crystal; system; functional; mean length of its Si-Si bonds to the surface (before the kick) [Å]; Si-F bond length within the group (before the kick) [Å]; initial net Bader charge of the group [e]
Si(100)-(2×1), with one F on each dimer atom; recoil ejection of SiF from the surface, kick along the outward normal to the group SiF as a whole, which has 3 Si-Si bonds to the surface and whose Si lies 1.51 Å below the highest atom, 1.18 nm² cell at 0 K; r2SCAN; 2.37; 1.61; -0.03